Computed values

Crystal; System; Functional; Remark; Result
PtSi(110)//Si₀.₅Ge₀.₅(111) interface, In on Ge/Si site; sheet concentration of 0.63×10¹⁴ atoms/cm²; r²SCAN; "an idealized interface; this method failed its lab check"; "segregation energy (from the interior of Si0.5Ge0.5) -1.23 eV; segregation energy (from the interior of PtSi) -0.37 eV"
Li₂O(111) covered by Ni(001); -; r²SCAN+rVV10; -; spacing 2.14 Å